Simulation summary

When Si5Ge3Sn2 (space group R3m) (at 4 GPa) is calculated with SCAN+rVV10, the near-Fermi-level density of states (DOS, window half-width ≈ 0.2 eV) is 0.074 states/eV per atom. We ran SG4 on Ti3GaC (space group Pm-3m) and found that its lowest zone-center optical phonon frequency (negative if imaginary) is 167.2 cm-1. We ran PET-OMAD-S (machine-learned potential) on Ge7S3Se4 (space group R3m) and found that its volume per atom is 20.9 Å3/atom. When LaH2Br (space group R-3m) is calculated with HSE06+D3, the crystallographic density Dx is 4.902 g/cm³, the average nearest-neighbour interatomic distance is 2.523 Å, the a-axis length is 4.020 Å and the average distance from the H site to its first coordination shell is 2.492 Å. We ran PET-MAD-S 1.6 (machine-learned potential) on LaInSi2 (space group P-3m1) and found that its volume per atom is 24.0 Å3/atom. We ran r2SCAN+D4 on ZnBiO2I (space group I4mm) and found that its volume per atom is 19.4 Å3/atom. We ran HISS on RbBrF2 (space group P63/mmc) ((0001) in-plane biaxial strain of -1%) (remark: without LO-TO splitting) and found that its top zone-centre optical mode is 522 cm-1. We ran LDA on CdGePAs (space group I212121) and found that its volume per atom is 22.9 Å3/atom. When Cs3TlF4 (space group R3m) ((0001) in-plane biaxial strain of +2%) is calculated with PBEsol, the volume per atom is 26.1 Å3/atom. When Al5Si (space group Cmmm) is calculated with SG4, the near-Fermi-level density of states (DOS, window half-width ≈ 0.2 eV) is 0.412 states/eV per atom. We ran HSE06 on Y4O (space group Pm-3m) and found that its lowest zone-center optical phonon frequency (negative if imaginary) is 136.6 cm-1. We ran HSE06 on Cs2RbMg3H9 (space group R-3m) (uniaxial [11-20] strain of -3%) and found that its theoretical bandgap energy is 3.85 eV. When Ta2Cu (space group I4/mcm) is calculated with PBEsol, the in-plane ρ0 × λ (⊥ c) is 14.45 10⁻¹⁶ Ω m², the ρ0λ along c is 13.11 10⁻¹⁶ Ω m², the Poisson's ratio νH in the Hill approximation is 0.304, the polycrystalline longitudinal sound velocity is 4.790 km s⁻¹, the transverse acoustic velocity vT in polycrystalline form is 2.543 km s⁻¹ and the Debye temperature from elastic constants is 338.7 K. When BaPdO3 (space group C2/m) is calculated with r2SCAN+D3(BJ)-ATM (remark: doubtful), the orientationally averaged effective hole mass (harmonic average) is 2.412 m0. We ran PBEsol on gallium(II) oxide (space group Imm2) and found that its lowest zone-center optical phonon frequency (negative if imaginary) is 138.6 cm-1. When ordered CoSn0.25Ge1.75 (space group P-43m) is calculated with HSE06, the near-Fermi-level density of states (DOS, window half-width ≈ 0.4 eV) is 0.420 states/eV per atom, the maximum zone-centre vibrational frequency of the computational cell is 261.0 cm-1 and the ΔH_mix relative to CoSn2 (Fm-3m) and CoGe2 (Fm-3m) is 26.62 meV/atom.